DFT results

When Ba2CrH6 (Fm-3m, No. 225) is calculated with DFT-r2SCAN, the magnetisation is 0.28 T and the spin polarisation at Fermi level is -36 %.
We ran r2SCAN+rVV10 on K2PdP2 (Cmcm) and found that its distance to the next valence band is 0.48 eV.
We ran r2SCAN+U+rVV10 on chromium(III) fluoride (CrF3) (R-3, No. 148) and found that its nearest neighbours (Cr–F) is 1.92 Å.
We ran DFT-r2SCAN on Mg6AgSn (P-6m2, No. 187) and found that its resistivity times mean free path along worst axis is 17.7 ×10⁻¹⁶ Ω m².
When Nb5B2P (I4/mcm, No. 140) is calculated with DFT-r2SCAN, the bulk modulus is 239 GPa.
When AgCr2O6 (P-1, No. 2) is calculated with r2SCAN+U shifted to the HSE06 gap, the calculated onset above band gap is 0.16 eV, the onset of direct absorption at 10 per μm is 2.22 eV, the direct absorption at 589 nm is 6.5 per μm and the efficiency of an ideal solar cell 0.5 μm thick by direct absorption is 22.0 %.
When cobalt digermanide (CoGe2) (Cmce, No. 64) is calculated with DFT-r2SCAN, the volume is 14.1 Å³ per atom.
We ran DFT-HSE06 on Rb2InPuO6 (Fm-3m, No. 225) and found that its calculated least direct gap is 2.62 eV.